r²SCAN+rVV10 run on Ca3AuIn3Ge2 [P31m], neutral B_{i}, cell size N_atoms = 27 finished: DOS within ~0.4 eV of E_F = 0.290 states/eV per atom
MVS run on InGa2N2As [Imm2] finished: DOS within ~0.4 eV of E_F = 0.075 states/eV per atom
r2SCAN meta-GGA run on Pt2AuAg3 [P-3m1], Pb_{Ag}, 1/18 substitution finished: DOS within ~0.4 eV of E_F = 0.390 states/eV per atom
r2SCAN meta-GGA run on YMnPt6 [P4/mmm], neutral V_{Pt} (next to 2 Mn, 8 Pt and 2 Y), cell size N_atoms = 32 finished: DOS within ~0.4 eV of E_F = 0.663 states/eV per atom, spin polarization near E_F = 7.75 %, largest atomic spin magnetic moment = 4.113 μB
PBEsol+U run on GdCd2 [P6/mmm] finished: DOS within ~0.4 eV of E_F = 0.631 states/eV per atom, spin polarization near E_F = 18.11 %, largest atomic spin magnetic moment = 7.067 μB
r2SCAN meta-GGA run on WSi5C6 [P2], B_{C} (next to 3 Si and 1 W), 1/12 substitution finished: DOS within ~0.4 eV of E_F = 0.344 states/eV per atom
AM05 run on MgLaNi4 [F-43m], neutral V_{Mg}, cell size N_atoms = 24 finished: DOS within ~0.4 eV of E_F = 0.918 states/eV per atom
r²SCAN+rVV10+SOC run on Zr2CuAs4 [P-4m2] finished: DOS within ~0.4 eV of E_F = 0.235 states/eV per atom
DFT (PBEsol) run on TaSnS2Se2 [P-3m1] finished: DOS within ~0.4 eV of E_F = 0.299 states/eV per atom
vdW-DF3-opt2 run on MgY3N [Pm-3m], neutral Y vacancy, 40-atom cell finished: DOS within ~0.4 eV of E_F = 0.880 states/eV per atom
r2SCAN meta-GGA run on TaW5Mo4 [P4/mmm], neutral V_{W} (site 2 of 3), cell size N_atoms = 40 finished: DOS within ~0.4 eV of E_F = 0.522 states/eV per atom
r2SCAN meta-GGA run on BaPbRu2O6 [P3m1] finished: DOS within ~0.4 eV of E_F = 0.572 states/eV per atom
DFT (PBEsol) run on Zr2Ir2CoNiAl2 [P-4m2], neutral Co vacancy, 32-atom cell finished: DOS within ~0.4 eV of E_F = 0.512 states/eV per atom, spin polarization near E_F = 7.97 %, largest atomic spin magnetic moment = 1.041 μB
r²SCAN+SOC run on SrPd2Zn [C2/m], neutral V_{Sr} (20-fold site), cell size N_atoms = 36 finished: DOS within ~0.4 eV of E_F = 0.312 states/eV per atom
HSE06 hybrid DFT run on Ba2CaAu [R3m], neutral Ba interstitial, 28-atom cell (remark: doubtful: the cell, or its vacuum, may be too small for this result) finished: DOS within ~0.4 eV of E_F = 0.947 states/eV per atom
DFT (PBEsol) run on Sr2Au4Zn3Ga [C222], Al substituting for Zn (4-fold site), 1 in 9 finished: DOS within ~0.4 eV of E_F = 0.433 states/eV per atom
DFT (PBEsol) run on Mg3La3PdAu2 [P31m], neutral Au vacancy, 54-atom cell finished: DOS within ~0.4 eV of E_F = 0.866 states/eV per atom
r2SCAN meta-GGA run on ordered Ge2.5Si1.5C3 [Cm], P_{Ge} (site 4 of 5), 1/15 substitution finished: DOS within ~0.4 eV of E_F = 0.134 states/eV per atom
r2SCAN meta-GGA run on Rh3CoGa4 [P4/mmm] finished: DOS within ~0.4 eV of E_F = 0.314 states/eV per atom, spin polarization near E_F = 19.85 %, largest atomic spin magnetic moment = 1.008 μB
SOGGA run on PtTa2S2Se4, P_{Se} (3-fold site) in a sheet, 12.5% P substitution finished: DOS within ~0.4 eV of E_F = 0.254 states/eV per atom
LDA (VWN) run on Fe15Pd [Pm-3m] finished: DOS within ~0.4 eV of E_F = 1.006 states/eV per atom, spin polarization near E_F = 8.02 %, largest atomic spin magnetic moment = 2.460 μB
r2SCAN meta-GGA run on YRh7 [Fm-3m] finished: DOS within ~0.4 eV of E_F = 0.984 states/eV per atom
r2SCAN meta-GGA run on TaIr3Si2 [P4/mmm] finished: DOS within ~0.4 eV of E_F = 0.439 states/eV per atom, Voigt–Reuss–Hill shear modulus = 122.9 GPa, Young's modulus E in the Hill approximation = 323.3 GPa, stiffness matrix element C11 = 552.6 GPa, stiffness matrix element C12 = 106.9 GPa, stiffness matrix element C13 = 214.4 GPa
DFT (PBEsol) run on Ti [Im-3m] finished: DOS within ~0.4 eV of E_F = 2.180 states/eV per atom